DFT results

PET-OMat-S (machine-learned potential) gives ordered CdS$_{0.2}$Te$_{0.8}$ [#82] (applied [001]–[110] shear of +2.25%) (remark: without LO-TO splitting) a highest Γ-point phonon frequency of 235 cm^-1. WC predicts that ZrPdNiSi2 [I-4m2] has an electronic DOS in a window of about ±0.2 eV centered on the Fermi energy of 0.597 states/eV per atom. PET-OMAD-S (machine-learned potential) predicts that BiZrHf [#139] (remark: without LO-TO splitting) has a highest Γ-point phonon frequency of 230 cm^-1. r2SCAN predicts that hawleyite (cadmium(II) sulfide) (ε_[001] = -2%, uniaxial) has a calculated density of 4.740 g/cm3, a mean nearest-neighbour distance of 2.543 Å, a minimum first-shell coordination distance d$_{min}$ of Cd of 2.543 Å, a largest Cd–ligand distance in the first coordination shell of 2.543 Å and an average transverse strain of 0.859 %. In experiments on unstrained CdS (cubic, F-43m), the density is 4.82 g/cm³. PET-OMat-S (machine-learned potential) gives ordered Cd$_{0.5}$Hg$_{0.5}$Se$_{0.5}$Te$_{0.5}$ [#156] a volume of 33.5 Å3/atom. optB88-vdW gives WSe$_2$ (tungsten(IV) selenide) [#186] a theoretical energy gap of 1.07 eV. Experimentally, WSe2 (2H) has a band gap of 1.2 eV (bulk). PBEsol predicts that TeSe2 [P41212] has a volume of 29.3 Å3/atom. SCAN0 predicts that BaPdTe2O6 [C2/c] has a theoretical smallest valence-to-conduction band gap at the same k-point of 4.580 eV. r2SCAN predicts that C54 titanium disilicide (+1.6% equibiaxial strain in (100), other strain components zero) has a mean nearest-neighbour distance of 2.558 Å, a minimum first-shell coordination distance d$_{min}$ of Ti of 2.580 Å and a largest Ti–ligand distance in the first coordination shell of 2.829 Å. PET-OMat-S+D3(BJ) (machine-learned potential) gives Ag$_2$GeTe$_2$S [#36] (under 1 GPa pressure) a volume of 26.5 Å3/atom. SevenNet-0 (machine-learned potential) gives Mo2GaC MAX phase [P63/mmc] a formation energy of -0.22 eV/atom. optPBE-vdW predicts that Hf3ZrS2 [P-3m1] has a formation energy of -1.10 eV/atom. PET-OMat-S (machine-learned potential) predicts that BaZnSn [C2/m] has a bulk modulus B of 29 GPa. r2SCAN predicts that half-Heusler CoTiAs (under 8 GPa pressure) has a volume of 13.8 Å3/atom. SCAN+rVV10 predicts that LiTaSe3 [R3c] has a theoretical energy gap of 1.01 eV. LDA predicts that ordered Hf$_2$Ge$_{0.5}$Si$_{0.5}$ [#97] has an electronic DOS in a window of about ±0.2 eV centered on the Fermi energy of 0.409 states/eV per atom.